{"compound": "VPt4SSe9", "space_group": "No. 156", "system": "neutral vacant platinum site (site 2 of 4), 45-site supercell", "method": "HSE06+D3(BJ)", "remark": "doubtful: differences from other cells or methods may come from unequal k-meshes, smearings or other settings", "total spin magnetic moment of the cell [Bohr magnetons]": 6.695, "largest atomic spin magnetic moment [Bohr magnetons]": 1.919}
{"compound": "Mg2Al2S2Se3", "space_group": "No. 164", "system": "sheet, 2 monolayers", "method": "r2SCAN+rVV10", "valence band maximum below the vacuum level [eV]": 5.1}
{"compound": "ZrTiCu2Si4", "space_group": "No. 99", "system": "neutral copper-on-zirconium antisite defect, 32-site supercell, all Δμ = 0 relative to the elemental phases", "method": "HSE", "remark": "doubtful: it includes the strain energy of another functional's geometry", "formation energy E_f [eV]": 4.0}
{"compound": "Hf2Ta2Te3SSe4", "space_group": "No. 8", "method": "HSE06+D3(BJ)", "calculated band gap [eV]": 0.0}